Calculated properties

| crystal | symmetry | method | surface energy σ [J/m²] |
|---|---|---|---|
| (111) Sr2Pd2Ge surface | Fdd2 | DFT (r2SCAN) | 0.77 |